r²SCAN predicts that Sn solute at the Σ9 (114)[1-10] STGB in fcc Rh (substituting for Rh, 3.26 solute atoms per nm²) has a closest Sn-Sn approach of 2.69 Å, a nearest-neighbor Sn-Rh distance (shortest) of 2.76 Å, a q<sub>Bader</sub>(Sn solute) of 0.64 e and a grain boundary expansion relative to the clean boundary, measured along the boundary normal of 0.17 Å.